{"formula": "2×1 reconstructed (100) face of silicon with one OH and one hydrogen per dimer in a same-side arrangement along the row, after 0.8 OH groups per square nanometer are swapped for chlorine", "case": "recoil ejection of Cl from the surface, Cl recoil perpendicular to and away from the surface, site 0.14 Å below the outermost atom, 1 Cl–Si surface bond, cell area 1.18 nm², 0 K", "xc": "DFT (r2SCAN)", "remark": "this method missed its lab check on differences between elements' cohesive energies", "energy required to fully detach neutral Cl without re-optimisation of any atomic positions [eV]": 4.16}
{"formula": "Si0.5Ge0.5(100)-(2×1), with one H on each dimer atom, then modified (added HF: 0.8 per nm²)", "case": "recoil ejection of GeH2 from the surface, kick along the outward normal to the group GeH2 as a whole, which has 1 Ge-Si and 1 Ge-Ge bonds to the surface and whose Ge lies 1.38 Å below the highest atom, 1.22 nm² cell at 0 K", "xc": "HSE06 on r²SCAN geometries", "remark": "not checked against measurements", "E_removal (neutral GeH₂ to infinite separation, unrelaxed) [eV]": 4.32}